Simulation summary

bare Pt(111), reaction [C4H10O3P]* + Ru(tmm)(CO)3 → [C4H10O3P]Ru(tmm)(CO)2* + CO (Ru(tmm)(CO)3 = tricarbonyl(trimethylenemethane)ruthenium) at a full inhibitor layer of butylphosphonic acid (bound by BuPO3H2 → PC4H10O3* + ½ H2; 4.8 per nm²), 1.67 nm² cell, gas at 10 Pa by transition-state theory on optB88-vdW//r²SCAN+rVV10 (remark: not checked against measurements; an unconfirmed saddle; with estimated vibrations) -> log10(r$_{net}$ / s⁻¹) per site at 150 °C, competing reactions neglected -15.4, log10(r$_{net}$ / s⁻¹) per site at 250 °C, competing reactions neglected -12.8, log10(r$_{net}$ / s⁻¹) per site at 350 °C, competing reactions neglected -11.0
amorphous Al$_{2}$O$_{3}$ with 7.2×10¹⁴ OH/cm², reaction [C6H6N]* + WOCl4 → Cl* + [C6H6N]WOCl3 at a full inhibitor layer of aniline (bound by aniline + OH* → C6H6N* + H2O; 4.5 per nm²), less one molecule per cell,, supercell area 1.11 nm², p$_{gas}$ = 10 Pa by transition-state theory on HSE06-D3(BJ)//r²SCAN+rVV10 (remark: not checked against measurements; from a constrained structure, not a true saddle; its electronic state is in doubt; one patch of a glass that a learned potential made; the slab has a lower form; with estimated vibrations) -> log10(r$_{net}$ / s⁻¹) per site at 250 °C, competing reactions neglected -2.2, log10(r$_{net}$ / s⁻¹) per site at 400 °C, competing reactions neglected -1.8, log10(r$_{net}$ / s⁻¹) per site at 550 °C, competing reactions neglected -1.6
clean TiN(100), reaction Ru(cymene)(chd) → Ru(chd)* + cymene* (Ru(cymene)(chd) = (1,3-cyclohexadiene)(p-cymene)ruthenium) at a full inhibitor layer of acetylacetone (enol) (bound by Hacac → C5H7O2* + ½ H2; 3.4 per nm²), slab cell with a surface area of 1.78 nm² by r²SCAN+rVV10 (remark: not checked against measurements; a structure isn't fully relaxed; a surface atom is drawn up, over an unknown barrier; the top may be a constrained point on the way into the layer) -> E$_{TS}$ relative to the separated reactants 6.76 eV, ΔE‡ shift of the TS level by the inhibitor (inhibited − uninhibited, best site on each) 6.94 eV
pristine W(110), reaction Zr(NMe2)4 → C8H23N4Zr* + H* (by C-H scission; Zr(NMe2)4 = tetrakis(dimethylamido)zirconium) at a full inhibitor layer of butanethiol (bound by BuSH → C4H9S* + ½ H2; 6.1 per nm²), less one molecule per cell,, slab cell with a surface area of 1.48 nm² by r²SCAN+rVV10 (remark: not checked against measurements; from a constrained structure, not a true saddle; the reference layer relaxed to a lower form) -> E$_{TS}$ relative to the separated reactants 3.30 eV, ΔE‡ (from the adsorbed state) 3.99 eV, ΔE‡ shift of the TS level by the inhibitor (inhibited − uninhibited, best site on each) 7.08 eV
(0001)-oriented Ru with a (2×2) superstructure of hcp-bound O (one O per four surface Ru atoms), MoCl5 adsorbed, slab cell with a surface area of 1.01 nm² by transition-state theory on r²SCAN+rVV10 (remark: not checked against measurements) -> activation energy for molecular desorption from the Arrhenius equation at 250 °C 4.14 eV, log10 of the pre-exponential factor for molecular desorption in s⁻¹ at 250 °C 18.5, log10(k$_{des}$/s⁻¹) for molecular desorption at 150 °C -30.9, log10(k$_{des}$/s⁻¹) for molecular desorption at 250 °C -21.4, log10(k$_{des}$/s⁻¹) for molecular desorption at 350 °C -15.0, log10(k$_{des}$/s⁻¹) for molecular desorption at 450 °C -10.4
Cu2O(100) with 5.6 bridging OH per nm² (a model of copper's native oxide), reaction O-[C6H11]* + Ru(EtCp)2 → O-Ru(EtCp)* + [C6H11]EtCp (Ru(EtCp)2 = bis(ethylcyclopentadienyl)ruthenium) at a full inhibitor layer of 3-hexyne (bound by hexyne + H* → C6H11*; 2.8 per nm²), 1.43 nm² cell, gas at 10 Pa by transition-state theory on HSE06-D3(BJ)//r²SCAN+rVV10 (remark: not checked against measurements; from a constrained structure, not a true saddle; the final products' energy is unknown; with estimated vibrations) -> log10(r$_{net}$ / s⁻¹) per site at 150 °C, competing reactions neglected -60.1, log10(r$_{net}$ / s⁻¹) per site at 250 °C, competing reactions neglected -48.7, log10(r$_{net}$ / s⁻¹) per site at 350 °C, competing reactions neglected -40.9
pair of bare Ru(10$\bar{1}$0) and, as its reference, amorphous SiO$_{2}$ with 4.1 OH/nm², initial uptake of MoOCl4 with no inhibitor, precursor pressure of 10 Pa by transition-state theory on r²SCAN+rVV10 (no better than guessing on published processes) (remark: this method missed its lab check on sticking probabilities; first steps on ideal surfaces, not a film's selectivity; one patch of a glass that a learned potential made; the slab has a lower form; this approach missed its lab check on selectivity; uptake on Ru(10-10) may be too high) -> base-10 logarithm of the uptake rate on Ru(10$\bar{1}$0) relative to SiO$_{2}$ at 250 °C 1.2, base-10 logarithm of the uptake rate on Ru(10$\bar{1}$0) relative to SiO$_{2}$ at 400 °C 1.8, base-10 logarithm of the uptake rate on Ru(10$\bar{1}$0) relative to SiO$_{2}$ at 550 °C 2.3
OH-terminated monoclinic HfO$_{2}$($\bar{1}$11) (2.3 terminal and 2.3 bridging OH nm⁻²), reaction Mo(CO)6 → MoC6O6* (in which the surface's O-H bond parts), slab cell with a surface area of 1.31 nm² by ωB97M-V//r²SCAN+rVV10 (remark: r2SCAN+rVV10 missed its lab check on barriers) -> ΔE‡ (from the adsorbed state) 0.81 eV, E$_{TS}$ relative to the separated reactants -0.15 eV
bare tetragonal W$_{2}$N(001) in the β-Mo$_{2}$N structure, reaction Ru(EtCp)2 → C14H17Ru* + H* (by C-H scission, on the surface's metal atoms; Ru(EtCp)2 = bis(ethylcyclopentadienyl)ruthenium), supercell area 1.46 nm², p$_{gas}$ = 10 Pa by transition-state theory on r²SCAN+rVV10 (remark: this method missed its lab check on sticking probabilities; crowded by its periodic images; its electronic state is in doubt; the adsorbed molecule has a nearly broken bond; the slab has a lower form) -> log10(r$_{net}$ / s⁻¹) per site at 150 °C, competing reactions neglected 4.2, log10(r$_{net}$ / s⁻¹) per site at 250 °C, competing reactions neglected 4.1, log10(r$_{net}$ / s⁻¹) per site at 350 °C, competing reactions neglected 4.1, log10(r$_{net}$ / s⁻¹) per site at 450 °C, competing reactions neglected 4.1
hydroxylated wurtzite ZnO(0001), with 5.6 bridging OH per nm², reaction MoCl5 → MoCl4* + Cl* at a full inhibitor layer of (dimethylamino)trimethylsilane (bound by SiMe3(NMe2) + H* → SiC3H9* + C2H7N; 2.8 per nm²), 1.44 nm² cell by rev-vdW-DF2//r²SCAN+rVV10 (remark: not checked against measurements; the polar slab has an unscreened field; the top may be a constrained point on the way into the layer) -> E$_{TS}$ relative to the separated reactants 0.53 eV, ΔE‡ shift of the TS level by the inhibitor (inhibited − uninhibited, best site on each) 4.30 eV
amorphous Ta2O5 with 4.7 OH per nm², carrying the product of O-H* + Mo(NtBu)2(NMe2)2 → O-Mo(NtBu)2(NMe2)* + HNMe2, reaction Mo(NtBu)2(NMe2)* + H2 → MoH(NtBu)2* + HNMe2, 1.27 nm² cell, gas at 10 Pa by transition-state theory on HSE06-D3(BJ)//r²SCAN+rVV10 (remark: not checked against measurements; one patch of a glass that a learned potential made; the reference surface relaxed to a lower form; the slab has a lower form) -> Arrhenius activation energy at 250 °C, relative to the adsorbed state 1.07 eV, lg(k/s⁻¹) for the reaction starting from the adsorbed state, 250 °C -0.2, log10 of the reverse rate constant in s⁻¹ at 250 °C -0.1, activation energy from the local Arrhenius slope for gaseous product desorption at 250 °C 1.15 eV, log10 of the first-order rate constant for desorption of the gaseous product in s⁻¹ at 250 °C 6.4, log10 of the reaction probability at 250 °C -13.1
uncovered cubic TaN(100) in a distorted form, reaction MoO2Br2 → MoO2Br* + Br*, slab cell with a surface area of 1.54 nm² by optB88-vdW//r²SCAN+rVV10 (remark: r2SCAN+rVV10 missed its lab check on barriers; a structure isn't fully relaxed; its electronic state is in doubt; other bonds change too; the ideal slab's distortion is peculiar to this cell) -> ΔE‡ (from the adsorbed state) 0.38 eV, E$_{TS}$ relative to the separated reactants -5.59 eV